Computed values

According to PBEsol ΔSCF on r2SCAN+rVV10 geometries, a surface Ir atom (bonded to 9 Ir, and to S of the adsorbate; 1.1 Å below the adsorbate-free surface's top heavy atom) beside intact adsorbed MeSH on Ir(111) slab with a p(2×2) array of O adatoms in threefold fcc positions (¼ monolayer) (0.98 nm⁻² coverage) (remark: its lab check passed, but had no case like this) has an Ir 4f7/2 BE (vs. E_F, one-point calibration to experiment) of 60.52 eV and an Ir 4f7/2 binding energy shift relative to the substrate peak of -0.29 eV.